crystal  space group  case  theory  remark  result
TiSi  Cmmm  Ge substituting for Si, 25% Ge  DFT-PBEsol  -  density of states within about 0.4 eV of the Fermi energy 0.617 states/eV per atom
Ge$_2$Si  No. 74  $\mathrm{Bi_{Ge}}$ (next to 4 Ge), 1 in 20  DFT-PBEsol  -  unit-cell edge length a 3.985 Å; lattice parameter b 3.984 Å; unit cell dimension c 16.96 Å; avg. dopant–NN distance (4 neighbors) 2.701 Å; ΔV$_{atom}$/V$_{atom}$ 2.327 %
NbSi$_2$C$_3$  No. 156  neutral $\mathrm{V_{Si}}$ (site 2 of 2), 24-atom cell  DFT-PBEsol  -  average displacement of first-nearest-neighbor atoms away from the defect site 0.182 Å; maximum host-atom displacement 0.210 Å
MgHg2  C2/m  (001) surface, 20.3 Å film  DFT-r2SCAN  -  density of states within about 0.2 eV of the Fermi energy 0.374 states/eV per atom
Sn$_5$S$_7$Se$_3$  No. 8  sheet, 1 layer  vdW-DF-cx  -  ionization potential 6.2 eV
W$_3$MoTe$_8$  -  sheet  revPBE  -  workfunction 4.3 eV
ZnCdMg$_6$O$_8$  No. 123  $\mathrm{As_{O}}$ (next to 6 Mg), 1 in 16  DFT-PBEsol  -  computed maximum gap around the Fermi energy 0.934 eV; computed energy gap between occupied and unoccupied states 0.000 eV
InAgAu  No. 160  -  BLYP  -  computed band-gap energy 0.0 eV
AlGa$_2$Sb$_3$  No. 156  (11-20) slab, 4.4 Å film  DFT-PBE  -  mean nearest-neighbour distance 2.645 Å; separation of the film's two opposite outermost atomic planes 2.798 Å; minimum distance between any two atoms 2.642 Å
3R-MoSSe  R3m  sheet, 1 layer  SCAN  doubtful  ionization potential 5.4 eV
Ga2AlAs3  P3m1  (11-20) surface, 10.2 Å film  HSE06@PBE  -  E$_{vac}$ − E$_{CBM}$ 4.0 eV
B2 RhMn  -  (110) slab, 12.7 Å film  r²SCAN+rVV10  -  workfunction 4.5 eV